Calculated properties

rev-vdW-DF2 gives Sn2Si4C3Ge3 (space group P3m1) (at 1 GPa) a density of states within about 0.4 eV of the Fermi level of 0.267 states/eV per atom.
MACE-MPA-0 (machine-learned potential) gives CuMn2InTe4 (space group I-42m) a volume of 31.9 Å³ per atom.